Computed values

DD-PBE0 predicts that N on O's site in amorphous InGaZnO4 of low density (5.53 g/cm³) (at an O site originally bonded to Ga at 1.90 Å, Zn at 2.02 Å, In at 2.11 Å, Zn at 2.12 Å, Fermi level at the conduction band minimum, against ½N2 and ½O2) (remark: a learned potential made the glass; not checked against measurements, and a related check on crystals missed; a single hole may be bound too weakly; one site in one model) has a ΔE_f (charge 0) of 4.99 eV.

RPBE//rev-vdW-DF2 predicts that CH₃C(CH₂)NC(CH₃)N adsorbed on the Cu(111) surface (remark: the same calculation in rev-vdW-DF2 missed its lab check) has a formation energy taking CH₄(g), NH₃(g) and H₂(g) as reference states of 8.01 eV.

DFT-r2SCAN predicts that an interface-adjacent H interstitial at the coherent Al₀.₂₅Ga₀.₇₅N/GaN(0001) heterointerface (5.3 Å into the GaN from interface 1, the Ga face, (0001), of GaN against Al0.25Ga0.75N, bonded to 1 N at charge +1, bonded to 3 Ga at charge -1, Fermi level at the VBM of GaN, against H2 molecules) (remark: one site in one model; not checked against measurements) has a ΔE_f, charge state +1 of -0.10 eV, a ΔE_f, charge state 0 of 2.93 eV and a ΔE_f, charge state -1 of 4.42 eV.

optB88-vdW//rev-vdW-DF2 predicts that c-CCHCH(O)CHCHCH/Mo(321) (remark: the same calculation in rev-vdW-DF2 missed its lab check) has a formation energy taking H₂O(g), CH₄(g) and H₂(g) as reference states of 4.46 eV.

DFT-r2SCAN predicts that fluorine interstitial (F_i) in a-In-Ga-Zn-O with In:Ga:Zn = 1:2:1 (site of a twofold-coordinated fluoride anion at charge -1, F–Ga distances of 1.90 and 2.10 Å, Fermi energy at the conduction band edge, with respect to ½F₂) (remark: a learned potential made the glass; not checked against measurements; one site in one model; includes a lasting rearrangement of the glass) has a ΔE_f (charge -1) of -3.41 eV.

DFT-r2SCAN predicts that F-doped amorphous In-Ga-O (one F_O, In:Ga = 2:1) (replacing O that was bonded to In at 2.12, 2.15, 2.24 and 2.26 Å, Fermi energy at the conduction band edge, with respect to ½F₂ and ½O₂) (remark: a learned potential made the glass; not checked against measurements; one site in one model; in a larger cell the conduction band may take its electrons) has a ΔE_f (charge -1) of 1.28 eV.

HSE06 (relaxed in HSE06) gives self-trapped holes (a peroxide at charge +2) in amorphous In-Ga-Zn oxide (In:Ga:Zn = 2:1:3) (mean over sites at the top of the valence band, Fermi level at the conduction band minimum, against the perfect film) (remark: a learned potential made the glass; not checked against measurements, and a related check on crystals missed) a ΔE_f (charge +2) of 2.91 eV and a ΔE_f (charge +1) of 1.75 eV.

optB88-vdW//rev-vdW-DF2 predicts that CH adsorbed on the Ir(211) surface (remark: the same calculation in rev-vdW-DF2 missed its lab check) has a formation energy (reference species: CH₄(g), H₂(g)) of 0.51 eV.

optB88-vdW//rev-vdW-DF2 gives CCHC on O-precovered Ru(0001) (3.9 O/nm²) (surface cell area 1.02 nm²) (remark: the same calculation in rev-vdW-DF2 missed its lab check on clean surfaces) a formation energy (reference species: CH₄(g), H₂(g)) of 4.01 eV and a ΔE_ads relative to the clean surface (positive = weaker adsorption) of 0.59 eV.

r2SCAN+rVV10//rev-vdW-DF2 predicts that Ti(cyclo[CCHCHCHCH])Cp adsorbed on Si-terminated TiSi(210) (axes b < c < a) (remark: the same calculation in rev-vdW-DF2 missed its lab check) has a ΔE_f (vs. Ti(s), CH₄(g), H₂(g)) of 10.20 eV.

rev-vdW-DF2 predicts that CH₃C(CH)NCH surface species on a CoSi₂(111) slab with silicon termination (remark: this method missed its lab check) has a formation energy taking CH₄(g), NH₃(g) and H₂(g) as reference states of 4.36 eV.

DFT-HSE06 predicts that H_i near the amorphous SiO₂/amorphous InGaZnO₄ interface, model 2 (d = 0.2 Å from interface 1 into a-InGaZnO₄, bonding: 1 O (q = +1), 1 In + 1 Zn (q = -1), E_F = VBM of a-InGaZnO₄, reference: molecular H₂) (remark: one site in one model; includes a wider rearrangement of the stack; not checked against measurements) has a ΔE_f, charge state +1 of -3.30 eV.